Calculated properties

Q: What does rev-vdW-DF2 give for SiH2Cl2* on CsCl-structured RuSi(110), Ru/Si-terminated, precovered with 7.2 Cl nm⁻² (0.97 nm² cell) (remark: this method missed its lab check on clean surfaces; the layer rearranges into a higher form than its reference, and a lower one may exist)?
A: The energy of adsorption (negative = exothermic) is -0.60 eV.

Task: estimate the ωB97M-V//r²SCAN+rVV10 result for hydroxylated β-Ga2O3(010) (5.8 terminal + 5.8 bridging OH per nm²) with adsorbed XeF2 (coverage 0.73 per nm², intact) (remark: not checked against measurements; at best metastable, as a reacted form is lower in r2SCAN+rVV10).
Answer: adsorption energy, defined as E(adsorbate/surface) − E(surface) − E(free adsorbate) -0.78 eV

Task: estimate the HSE06-D3//r²SCAN+rVV10 result for EtSH adsorbed on fluorinated bixbyite In2O3(111), with 10.1 F per nm² (coverage 0.56 per nm², intact) (remark: not checked against measurements; one of several forms of this termination).
Answer: adsorption energy, defined as E(adsorbate/surface) − E(surface) − E(free adsorbate) -1.34 eV

Q: What does optB88-vdW//rev-vdW-DF2 give for Si2Cl6 adsorbed on Si-terminated TaSi2(10-12) precovered with 6.5 CH3 per nm² (1.53 nm² cell) (remark: the same calculation in rev-vdW-DF2 missed its lab check on clean surfaces; the surface itself rearranges)?
A: The energy of adsorption (negative = exothermic) is -0.68 eV and the adsorption energy difference from the bare surface (positive if weaker) is -0.01 eV.

Task: estimate the RPBE-D3//r²SCAN+rVV10 result for AlN(0001) with three F for every four top Al atoms and adsorbed HBr (coverage 1.00 per nm², intact) (remark: not checked against measurements; the slab has an unscreened polarization field; at best metastable, as a reacted form is lower in r2SCAN+rVV10; a bond of the surface opens).
Answer: adsorption energy, defined as E(adsorbate/surface) − E(surface) − E(free adsorbate) -1.03 eV

Q: What does optB88-vdW//rev-vdW-DF2 give for H2O2 adsorbed on Rh(111) precovered with 1.9 (EtCp) per nm² (1.57 nm² cell) (remark: the same calculation in rev-vdW-DF2 missed its lab check on clean surfaces)?
A: The energy of adsorption (negative = exothermic) is -0.71 eV.

Task: estimate the r²SCAN+rVV10//rev-vdW-DF2 result for RuCl2(CO)3 adsorbed on Al/Ru-terminated RuAl(110) (remark: the same calculation in rev-vdW-DF2 missed its lab check; the slab's lower magnetic state isn't used).
Answer: energy of adsorption (negative = exothermic) -5.56 eV and formation energy w.r.t. Ru(s) + CH4(g) + H2O(g) + HCl(g) + H2(g) 1.23 eV

Task: estimate the rev-vdW-DF2 result for Si3H8(ads) on (Co,Si)-terminated CoSi(100) with PF3(ads) already present at 4.3 nm⁻² (1.17 nm² cell) (remark: this method missed its lab check on clean surfaces).
Answer: energy of adsorption (negative = exothermic) -1.18 eV

Task: estimate the rev-vdW-DF2 result for Ni(CH2CHCH2)2(ads) on (Al,Ni)-terminated NiAl(110) with CH2CHCH2(ads) already present at 2.1 nm⁻² (0.94 nm² cell) (remark: this method missed its lab check on clean surfaces).
Answer: energy of adsorption (negative = exothermic) -0.79 eV and adsorption energy difference from the bare surface (positive if weaker) 0.17 eV

Task: estimate the r²SCAN+rVV10//rev-vdW-DF2 result for TaBr5 on Al3Ta(110) with Al termination and an H precoverage of 17.2 per nm² (1.4 nm² cell) (remark: the same calculation in rev-vdW-DF2 missed its lab check on clean surfaces; the surface itself rearranges; the layer rearranges into a higher form than its reference, and a lower one may exist; it may split as it lands; the search may have missed a lower arrangement of the layer; may include a further rebuilding of the surface).
Answer: energy of adsorption (negative = exothermic) -1.49 eV and adsorption energy difference from the bare surface (positive if weaker) 1.15 eV

Q: What does optB88-vdW//rev-vdW-DF2 give for SiH3OCH(CH3)2 adsorbed on Si/Ti-terminated Ti5Si3(0001) (remark: the same calculation in rev-vdW-DF2 missed its lab check; the program warned about an electronic state)?
A: The energy of adsorption (negative = exothermic) is -2.93 eV and the formation energy relative to CH4(g), H2O(g), SiH4(g) and H2(g) is -1.56 eV.

Task: estimate the rev-vdW-DF2//r²SCAN+rVV10 result for Ru(EtCp)2 adsorbed on hydroxylated monoclinic HfO2(-111), with 2.3 terminal OH, 2.3 bridging OH and 2.3 H2O per nm² (coverage 0.76 per nm², intact) (remark: not checked against measurements).
Answer: adsorption energy, defined as E(adsorbate/surface) − E(surface) − E(free adsorbate) -0.72 eV